Within r2SCAN+rVV10, wurtzite Zn0.67Mg0.33O with gallium substituted on 4.17% of cation sites and a compensating cation-vacancy concentration of 2.08% of cation sites (fully relaxed, single Zn29Mg16Ga2O48 SQS) is found to have a mean Born effective charge of O (perpendicular to c) of -1.96 e and a mean Born effective charge of O (along c) of -2.01 e.